Crystal, Space group, System, Theory, Rigid decohesion energy at an opening of 0.15 Å [J m-2], Rigid decohesion energy at an opening of 0.3 Å [J m-2], Rigid decohesion energy at an opening of 0.45 Å [J m-2], Rigid decohesion energy at an opening of 0.6 Å [J m-2], Rigid decohesion energy at an opening of 0.8 Å [J m-2], Rigid decohesion energy at an opening of 1.05 Å [J m-2]
cubic Cu, Fm-3m, "cleavage fracture on (100) planes, cut between atomic planes 1.79 Å apart", r2SCAN meta-GGA, 0.101, 0.345, 0.665, 1.014, 1.471, 1.976